DFT results

formula & space group & system & theory & remark & result \\
\hline
AlTi5Zn4 & P4/mmm, tetragonal & - & r²SCAN+D3(BJ) & - & near-Fermi-level density of states (DOS, window half-width ≈ 0.4 eV) 0.532 states/eV per atom; spin polarisation near the Fermi level 7.96 %; maximum site-projected spin moment 0.863 μB \\
SnGeSeTe & P3m1 & neutral Ge interstitial, 48-atom cell, from the pure elements & PET-MAD-S 1.6 (machine-learned potential) & doubtful: the cells may differ in a second way, such as a distortion that only some of them made, so their differences needn't come from the stated change & formation energy E_f 1.92 eV \\
Ta2Nb4As3P3 & Imm2 & neutral Ta vacancy (next to 2 As and 4 P), 48-atom cell, from the pure elements & r²SCAN & - & formation energy E_f 3.95 eV \\
B2La2N3Ni2Y(100) surface & I4/mmm, tetragonal & film thickness 3.6 Å & vdW-DF2 & doubtful & near-Fermi-level density of states (DOS, window half-width ≈ 0.2 eV) 0.450 states/eV per atom \\
La2Bi2O4TeSe & Pm & - & SevenNet-0 (machine-learned potential) & - & average volume per atom 22.2 Å3/atom \\
Al4Ga4Se7Te & P3m1, trigonal & neutral selenium monovacancy (site 7 of 7), 48-atom host supercell & SOGGA & - & calculated largest energy gap near the Fermi level 0.320 eV; calculated E_gap (HOMO-LUMO) 0.320 eV \\
AgIn2Sc3 & P-3m1, trigonal & gold atom occupying a silver lattice site, 1 in every 6 substituted & HSE & - & substitutional energy -0.93 eV \\
B2 AlPt & - & - & r²SCAN & - & ν (Hill average) 0.415 \\
AlIn3O4 & Amm2, orthorhombic & - & B3PW91 & - & average volume per atom 16.8 Å3/atom \\
Ge2La3Ni3(001) surface & Cmcm, orthorhombic & film thickness 7.9 Å & BEEF-vdW & - & work function Φ 3.48 eV \\
Ge3MoSiW & Cm, monoclinic & neutral tungsten monovacancy, 36-atom host supercell & rMS-RPBEl & - & near-Fermi-level density of states (DOS, window half-width ≈ 0.4 eV) 0.187 states/eV per atom \\
In7AlAs8 & Pmm2 & neutral Al-on-In antisite (site 2 of 5), 32-atom cell, from the pure elements & HSE & - & formation energy E_f -0.42 eV \\